optB88-vdW//rev-vdW-DF2 gives the reaction NH3* + O* → NH2* + OH* on Ir(100) (remark: not checked against measurements) a reaction energy (each species adsorbed separately) of -0.34 eV. rev-vdW-DF2 gives the reaction CH3CH2I* → CH2CH2I* + H* on Rh(111) precovered with 6.0 Cl per nm² (1.01 nm² cell) (remark: not checked against measurements) a reaction energy (each species adsorbed separately) of 0.61 eV.